At the r²SCAN level, Pb5HgS6 in P-6m2 shows a mass per unit volume of 6.319 g/cc, an average nearest-neighbor distance ⟨d_NN⟩ of 2.796 Å, an a of 4.975 Å, a c-axis lattice parameter of 17.52 Å and an average distance from the Pb site to its 4 nearest neighbors of 2.876 Å.
At the r²SCAN level, PbSi2C2Sn in No. 44 shows a mass per unit volume of 6.461 g/cc, an average nearest-neighbor distance ⟨d_NN⟩ of 2.239 Å, an a of 3.163 Å, a b of 12.10 Å, a c-axis lattice parameter of 5.453 Å and an average distance from the Pb site to its 2 nearest neighbors of 2.933 Å.
At the PBEsol level, Ga2NP in P3m1 shows a mass per unit volume of 4.934 g/cc, an average nearest-neighbor distance ⟨d_NN⟩ of 2.064 Å, an a of 3.503 Å, a c-axis lattice parameter of 5.840 Å and an average distance from the Ga site to its first coordination shell of 2.059 Å.
According to PBEsol, ZrHfO4 in P2/c has a mass per unit volume of 6.571 g/cc, an average nearest-neighbor distance ⟨d_NN⟩ of 2.057 Å, an a of 5.648 Å, a b of 5.648 Å, a c-axis lattice parameter of 5.993 Å and a conventional-cell β of 118.1 deg.
According to LDA, Y3InN4 in R-3m has a mass per unit volume of 6.707 g/cc, an average nearest-neighbor distance ⟨d_NN⟩ of 2.377 Å, an a of 3.398 Å, a c-axis lattice parameter of 32.50 Å and an average distance from the In site to its 6 nearest neighbors of 2.357 Å.
At the LDA level, Sc3In2GaN6 in C2/m shows a mass per unit volume of 6.431 g/cc, an average nearest-neighbor distance ⟨d_NN⟩ of 2.183 Å, an a of 10.03 Å, a b of 4.462 Å, a c-axis lattice parameter of 6.324 Å and a conventional-cell β of 109.0 deg.
As measured, Ge3N4 (rhombohedral, R-3) has a density of 5.25 g/cm³ (pycnometry). According to PBEsol, Ge3N4 in No. 220 has a mass per unit volume of 5.755 g/cc, an average nearest-neighbor distance ⟨d_NN⟩ of 1.849 Å, an a of 6.812 Å and an average distance from the Ge site to its 4 nearest neighbors of 1.849 Å.
At the LDA level, La3YO6 in No. 8 shows a mass per unit volume of 6.710 g/cc, an average nearest-neighbor distance ⟨d_NN⟩ of 2.310 Å, an a of 13.46 Å, a b of 3.833 Å, a c-axis lattice parameter of 6.612 Å and a conventional-cell β of 119.2 deg.
According to PBEsol, γ′-TiNi3 has a mass per unit volume of 8.257 g/cc, an average nearest-neighbor distance ⟨d_NN⟩ of 2.516 Å, an a of 3.558 Å and an average distance from the Ti site to its 12 nearest neighbors of 2.516 Å.
At the rVV10 level, Sn2Re2SeTe7 in No. 156 shows a mass per unit volume of 7.562 g/cc, an average nearest-neighbor distance ⟨d_NN⟩ of 2.899 Å, an a of 3.740 Å, a c-axis lattice parameter of 28.67 Å and an average distance from the Sn site to its 6 nearest neighbors of 3.108 Å.
At the PBE level, Rb4AgInH8 in No. 65 shows a mass per unit volume of 2.844 g/cc, an average nearest-neighbor distance ⟨d_NN⟩ of 2.149 Å, an a of 8.367 Å, a b of 8.504 Å, a c-axis lattice parameter of 9.397 Å and an average distance from the Rb site to its 8 nearest neighbors of 3.103 Å.
At the PBEsol level, zinc-blende GeC in F-43m (+3% biaxial strain in the (001) plane) shows a mass per unit volume of 5.697 g/cc, an average nearest-neighbor distance ⟨d_NN⟩ of 2.002 Å, a shortest Ge–neighbor distance in the first coordination shell of 2.002 Å, a distance from germanium to the furthest atom in its first coordination sphere of 2.002 Å and a strain component in the direction normal to (001) of -2.141 %.
In the lab, SiS2 (orthorhombic, Ibam) shows a density of 2.02 g/cm³. At the PBEsol level, SiS2 in C2 shows a mass per unit volume of 1.992 g/cc, an average nearest-neighbor distance ⟨d_NN⟩ of 2.136 Å, an a of 8.217 Å, a b of 9.440 Å, a c-axis lattice parameter of 8.069 Å and a conventional-cell β of 100.7 deg.
According to PBEsol, Tl4Au6S5 in No. 157 has a mass per unit volume of 9.409 g/cc, an average nearest-neighbor distance ⟨d_NN⟩ of 2.532 Å, an a of 9.888 Å, a c-axis lattice parameter of 4.501 Å and an average distance from the Tl site to its first coordination shell of 3.541 Å.
According to PBE, AlMoCo6 in No. 187 has a mass per unit volume of 8.638 g/cc, an average nearest-neighbor distance ⟨d_NN⟩ of 2.495 Å, an a of 5.080 Å, a c-axis lattice parameter of 4.100 Å and an average distance from the Al site to its 12 nearest neighbors of 2.533 Å.
At the PBE level, Hf3Nb2N5 in No. 166 shows a mass per unit volume of 11.62 g/cc, an average nearest-neighbor distance ⟨d_NN⟩ of 2.239 Å, an a of 3.170 Å, a c-axis lattice parameter of 38.97 Å and an average distance from the Hf site to its 6 nearest neighbors of 2.250 Å.
At the PBE level, LiAg3Cl4 in No. 215 (under biaxial strain of -2% in the (001) plane) shows a mass per unit volume of 3.821 g/cc, an average nearest-neighbor distance ⟨d_NN⟩ of 2.480 Å, a shortest Cl–neighbor distance in the first coordination shell of 2.401 Å, a distance from chlorine to the furthest atom in its first coordination sphere of 2.614 Å and a strain component in the direction normal to (001) of 3.303 %.
According to PBE+D3(BJ), Zn2Au2O5 in P-3m1 has a mass per unit volume of 9.516 g/cc, an average nearest-neighbor distance ⟨d_NN⟩ of 2.146 Å, an a of 3.278 Å, a c-axis lattice parameter of 11.34 Å and an average distance from the Zn site to its 6 nearest neighbors of 2.207 Å.
According to rev-vdW-DF2, Ge2Sc2Te5 in No. 164 has a mass per unit volume of 5.646 g/cc, an average nearest-neighbor distance ⟨d_NN⟩ of 2.917 Å, an a of 4.170 Å, a c-axis lattice parameter of 17.06 Å and an average distance from the Sc site to its 6 nearest neighbors of 2.953 Å.
According to PBEsol, HfNb3CN3 in Amm2 has a mass per unit volume of 9.756 g/cc, an average nearest-neighbor distance ⟨d_NN⟩ of 2.186 Å, an a of 3.124 Å, a b of 6.264 Å, a c-axis lattice parameter of 8.893 Å and an average distance from the Nb site to its 6 nearest neighbors of 2.219 Å.
At the r²SCAN level, MgCdZn2O4 in No. 1 shows a mass per unit volume of 5.120 g/cc, an average nearest-neighbor distance ⟨d_NN⟩ of 1.974 Å, an a of 6.569 Å, a b of 6.588 Å and a c-axis lattice parameter of 8.512 Å.
According to PBEsol, Nb3Zn in No. 25 has a mass per unit volume of 8.491 g/cc, an average nearest-neighbor distance ⟨d_NN⟩ of 2.649 Å, an a of 2.649 Å, a b of 4.787 Å, a c-axis lattice parameter of 5.305 Å and an average distance from the Nb site to its 12 nearest neighbors of 2.891 Å.
At the PBE level, Sr2HfSnO6 in Fm-3m (remark: doubtful) shows a mass per unit volume of 6.717 g/cc, an a of 8.253 Å and an average distance from the Hf site to its 6 nearest neighbors of 2.071 Å.
According to PBEsol, Cs2HgBiCl6 in No. 123 has a mass per unit volume of 4.439 g/cc, an average nearest-neighbor distance ⟨d_NN⟩ of 2.885 Å, an a of 5.430 Å, a c-axis lattice parameter of 11.26 Å and an average distance from the Hg site to its 6 nearest neighbors of 2.793 Å.
In experiments on CdSe (P63mc), the density is 5.74 g/cm³ (300 K). According to PBEsol, CdSe in No. 194 has a mass per unit volume of 6.982 g/cc, an average nearest-neighbor distance ⟨d_NN⟩ of 2.834 Å, an a of 3.996 Å, a c-axis lattice parameter of 6.583 Å and an average distance from the Se site to its 6 nearest neighbors of 2.834 Å.
According to PBEsol, Co3AlSnS2 in R-3m has a mass per unit volume of 6.493 g/cc, an average nearest-neighbor distance ⟨d_NN⟩ of 2.256 Å, an a of 5.161 Å, a c-axis lattice parameter of 12.86 Å and an average distance from the Al site to its 6 nearest neighbors of 2.610 Å.
According to r²SCAN, Pb5S2Se3 in C2/m has a mass per unit volume of 7.841 g/cc, an average nearest-neighbor distance ⟨d_NN⟩ of 3.020 Å, an a of 14.29 Å, a b of 4.312 Å, a c-axis lattice parameter of 10.55 Å and a conventional-cell β of 119.5 deg.
At the PBE level, V4W4SnSi3 in No. 215 shows a mass per unit volume of 8.777 g/cc, an average nearest-neighbor distance ⟨d_NN⟩ of 2.559 Å, an a of 6.001 Å and an average distance from the W site to its 8 nearest neighbors of 2.600 Å.
At the PBE level, HfZrN2 in No. 164 (ordered, space group P-3m1, 25% unlike pairs) shows a mass per unit volume of 10.38 g/cc and an average nearest-neighbor distance ⟨d_NN⟩ of 2.278 Å.
At the PBEsol level, CrS2 in Fd-3m (+1.5% biaxial strain in the (001) plane) shows a mass per unit volume of 3.780 g/cc, an average nearest-neighbor distance ⟨d_NN⟩ of 2.315 Å, a shortest S–neighbor distance in the first coordination shell of 2.315 Å, a distance from sulfur to the furthest atom in its first coordination sphere of 2.328 Å and a strain component in the direction normal to (001) of -1.487 %.
Experimentally, TaO2 (phase not stated) at ambient pressure has a density of 10 g/cm³ (tetragonal). At the PBEsol level, TaO2 in No. 141 (under 6 GPa) shows a mass per unit volume of 10.43 g/cc, an average nearest-neighbor distance ⟨d_NN⟩ of 1.992 Å and a minimum pair distance r_min around Ta sites of 1.992 Å.
Experimentally, RuO2 (tetragonal, P42/mnm) has a density of 7.05 g/cm³ (298 K). According to PBEsol, RuO2 in No. 141 has a mass per unit volume of 6.229 g/cc, an average nearest-neighbor distance ⟨d_NN⟩ of 1.960 Å, an a of 3.807 Å, a c-axis lattice parameter of 9.793 Å and a minimum pair distance r_min around Ru sites of 1.960 Å.